At the PET-MAD-S 1.6 (machine-learned potential) level, ω-Zr shows a lowest zone-center optical phonon frequency (negative if imaginary) of 110.6 1/cm.

At the PBEsol level, trigonal Cs$_{6}$OPo$_{2}$ (P$\bar{3}$m1) shows a lowest zone-center optical phonon frequency (negative if imaginary) of 23.18 1/cm, an average high-frequency dielectric constant of 4.969 and a long-wavelength index of refraction (isotropic average) of 2.229.

At the rVV10 level, In4Se3S (R3m) (at 1.5 GPa) shows a lowest zone-center optical phonon frequency (negative if imaginary) of 25.11 1/cm.

According to r2SCAN, cubic ScCu$_{4}$Cd (F$\bar{4}$3m) (-2.4% biaxial strain in the (110) plane) has a lowest zone-center optical phonon frequency (negative if imaginary) of 111.2 1/cm.

According to PBEsol, orthorhombic LaAuInGa$_{2}$ (Imm2) has a lowest zone-center optical phonon frequency (negative if imaginary) of 47.09 1/cm, an electron-phonon coupling constant λ of 0.332 and a conduction-electron mean free path at room temperature of 10.12 nm.

At the SevenNet-0 (machine-learned potential) level, monoclinic FeNi$_{2}$S$_{4}$ (C2/m) (remark: doubtful: it relaxed to a cell whose proportions differ from the given one's by over 8%) shows a lowest zone-center optical phonon frequency (negative if imaginary) of 62.91 1/cm.

At the r2SCAN level, β-cristobalite SiO$_{2}$ (I$\bar{4}$2d) (+3% uniaxial strain along [100]) shows a lowest zone-center optical phonon frequency (negative if imaginary) of 108.8 1/cm.

At the SevenNet-0 (machine-learned potential) level, Sr4ZnIn (P4/mmm) (+2.4% uniaxial strain along [001]) shows a lowest zone-center optical phonon frequency (negative if imaginary) of 30.79 1/cm.